[DFT (r2SCAN)] Mo solute at the Σ9(221)[1-10] STGB in fcc Cu, one solute per 0.77 nm² of boundary area (remark: only its sign was checked against measurements): solute-induced change in the work of separation per solute atom in the Rice-Wang model, lowest-energy site on either fracture surface (negative = embrittling) = 0.01 eV, change in work of separation per area, solute in the most favourable surface site on either side of the fracture = 0.00 J/m^2
[DFT (PBEsol)] substitutional C on the Si site at the coherent C54 TiSi2(001)/O-terminated α-quartz SiO2(0001) interface, 1 solute per 0.59 nm², 1:1 surface-cell coincidence, twist 0.1°, SiO2 strain -2.9% and -3.4%, axes set so that a < b < c (remark: the same calculation in r2SCAN missed its lab check; an idealized interface, with no sites tried inside the SiO2; the conductor would break within itself first; the fracture surfaces are metastable; the bare oxygen-rich face may have a lower form): Rice-Wang ΔW_sep per solute, solute retained on the cleaved TiSi2 surface (< 0 embrittling) = -0.43 eV
[DFT (PBEsol)] interstitial B at the metastable form of the coincidence interface of Al-terminated θ-CuAl2(001) with N-terminated WC-type TaN(0001), 1.08 nm² of interface per solute atom, surface cell ratio 3:15, relative rotation 15°, residual TaN strain 0.1% / -3.7% (remark: the same calculation in r2SCAN missed its lab check; an idealized interface, with no sites tried inside the TaN; the clean interface may be only metastable; a lower structure may exist; the fracture surfaces are metastable; the conductor would break within itself first): Rice-Wang ΔW_sep per solute, solute retained on the cleaved TaN surface (< 0 embrittling) = -2.46 eV
[DFT (PBEsol)] S_Co substitutional defect at the Σ5 (310)[001] symmetric tilt GB in CoSi2 (fluorite), one solute per 0.89 nm² of boundary area (remark: not checked against measurements; a lower, rearranged form isn't counted; the fracture surfaces are metastable): Rice-Wang change in cleavage work per impurity atom (negative when embrittling), impurity left in place on cleavage = -3.01 eV
[DFT (r2SCAN)] interstitial H at the (211) twin boundary in θ-CuAl2, one solute per 0.74 nm² of boundary area (remark: not checked against measurements): Rice-Wang change in cleavage work per impurity atom (negative when embrittling), impurity left in place on cleavage = -0.23 eV, Δ(2γ_int), solute left at its as-cleaved site = -0.05 J/m^2, ΔE_seg,FS of an interstitial solute from bulk CuAl2, no solute repositioning after cleavage (negative if bound) = -0.36 eV
[DFT (r2SCAN)] Mo solute at the Σ5(310)[001] STGB in fcc Ir, one solute per 0.94 nm² of boundary area (remark: only its sign was checked against measurements): solute-induced change in the work of separation per solute atom in the Rice-Wang model, lowest-energy site on either fracture surface (negative = embrittling) = 0.02 eV, change in work of separation per area, solute in the most favourable surface site on either side of the fracture = 0.00 J/m^2
[RPBE] P segregated at the Σ9 (221)[1-10] symmetric tilt grain boundary in bcc Mo, one solute per 0.89 nm² of boundary area (remark: only its sign in r2SCAN was checked against measurements): solute-induced change in the work of separation per solute atom in the Rice-Wang model, lowest-energy site on either fracture surface (negative = embrittling) = -0.55 eV
[DFT (PBEsol)] Cu at the Ru(0001)/N-terminated WC-type TaN(0001) coincidence interface, 1.01 nm² of interface per solute atom, surface cell ratio 16:13, relative rotation 13.9°, residual TaN strain 2.2% / 2.2% (remark: the same calculation in r2SCAN missed its lab check; an idealized interface, with no sites tried inside the TaN; the fracture surfaces are metastable): ΔW_sep per solute atom (Rice-Wang), solute on the Ru fracture surface, negative for embrittlement = -0.02 eV